Calculated properties

gaseous SiMe(OEt), name: ethoxo(methyl)silicon
functional: binary-encounter-Bethe (BEB) theory on G0W0 levels//ωB97X-D3(BJ)
remark: this method missed its lab check
peak value of the total electron ionisation cross-section Q_ion: 14.4 Å²

the reaction AlI3* → AlI2* + I* on Al/Ni-terminated NiAl(110) precovered with 3.2 PF3 per nm², 0.94 nm² cell
functional: harmonic transition-state theory on r2SCAN+rVV10//rev-vdW-DF2
remark: the same calculation in rev-vdW-DF2 missed its lab check on clean surfaces' barriers; the saddle has no imaginary mode on a rigid slab; the layer rearranges into a higher form than its reference, and a lower one may exist; any barrier to entering the layer is left out; an earlier saddle may be higher; may be too fast, as any rise to the separated fragments isn't counted
base-10 logarithm of the reaction probability per incident gas molecule at 300 °C, if not blocked by the layer: 0.0

gaseous CoH2F, name: fluorodihydridocobalt
functional: G0W0@ωB97X-D3(BJ)//ωB97X-D3(BJ)
remark: not checked against measurements; a ground state's spin is unsure; a species has a lower, rearranged form
binding energy of occupied level 7 counted down from the HOMO, degenerate levels counted once: 34.8 eV

gas-phase protolysis Mo((CH3)3CN)2(N(CH3)2)2 + HI → Mo((CH3)3CN)2(N(CH3)2)I + HN(CH3)2
functional: ωB97X-D3(BJ)
R_Mo–N (reacting bond in reactant 1): 1.96 Å
Mayer bond order of the reacting Mo-N bond in the first reactant: 0.81
Mo partial charge in the first reactant (Hirshfeld scheme): 0.76 e
d(H–I) of the reacting bond in the second reactant: 1.61 Å
Mayer bond order of the reacting H-I bond in the second reactant: 0.99